Calculated properties

1. GeSi₃ (space group #8), +1% strain applied along the [100] axis: DFT-PBEsol unit cell dimension a 20.38 Å, b lattice parameter 3.883 Å, lattice constant c 6.733 Å, density ρ 3.118 g cm⁻³, mean nearest-neighbour (NN) spacing 2.370 Å, shortest Si nearest-neighbour distance 2.353 Å